Task: estimate the HSE result for Zn3Bi2Te6 (P31m).
Answer: calculated electronic band gap 1.68 eV

Q: What does HSE give for P2NBr7 (C2)?
A: The calculated smallest direct gap is 2.45 eV.